ZrCuTlS<sub>3</sub> (space group Cmcm)
functional: r²SCAN+rVV10
formation energy per atom: -1.19 eV atom⁻¹

half-Heusler MgLiSb
functional: HSE
formation energy per atom: -0.48 eV atom⁻¹

α-SnCsBr<sub>3</sub>
functional: r²SCAN+rVV10
formation energy per atom: -1.35 eV atom⁻¹

KN<sub>3</sub> (space group C2/m)
functional: r²SCAN+rVV10
formation energy per atom: -0.22 eV atom⁻¹
experimental value: KN3 (I4/mcm): formation enthalpy -1.4 kJ/mol (298 K)

Tl<sub>2</sub>GeMoF<sub>6</sub> (space group Fm-3m)
functional: r²SCAN+U
formation energy per atom: -1.85 eV atom⁻¹

TlNaCl<sub>2</sub> (space group P6<sub>3</sub>/mmc)
functional: r²SCAN+rVV10
formation energy per atom: -1.65 eV atom⁻¹

Cu<sub>2</sub>CaSrO<sub>4</sub> (space group I-42m)
functional: GGA-PBE
formation energy per atom: -1.72 eV atom⁻¹

MoO<sub>3</sub> (space group Cmcm)
functional: r²SCAN+U
formation energy per atom: -1.87 eV atom⁻¹
experimental value: MoO3 (Pnma): formation enthalpy -755.3 kJ/mol, or -1.957 eV/atom (298 K)

Be<sub>2</sub>SrAs<sub>2</sub> (space group P-3m1)
functional: r²SCAN
formation energy per atom: -0.73 eV atom⁻¹

Co<sub>5</sub>Na<sub>4</sub>O<sub>9</sub> (space group C2/m)
functional: r²SCAN+U
formation energy per atom: -1.44 eV atom⁻¹

ThPtAl2 (space group Cmcm), no spin
functional: r²SCAN
formation energy per atom: -0.94 eV atom⁻¹

TiIBr<sub>2</sub> (space group Cmcm)
functional: r²SCAN+D4
formation energy per atom: -1.24 eV atom⁻¹